Simulation summary

Task: estimate the HSE06-D3(BJ)//r2SCAN+rVV10 with a ωB97M-V cluster correction result for the reaction O-SiH(NMe2)2* + tBuOH → O-SiH(NMe2)(OtBu)* + HNMe2 (co-reactant's ligand exchange; following O-H* + SiH(NMe2)3 → O-SiH(NMe2)2* + HNMe2; the grafted Si is bonded to one O of the surface) on α-cristobalite SiO2(101) with 4.9 single silanols per nm² (1.63 nm² cell) (remark: not checked against measurements).
Answer: adsorption energy before reaction (negative if bound) -0.88 eV, reaction energy (from the separated reactants to the separated products) -0.43 eV, reaction energy (from the separated reactants to the adsorbed products, before desorption) -0.82 eV and desorption energy of the gaseous product 0.39 eV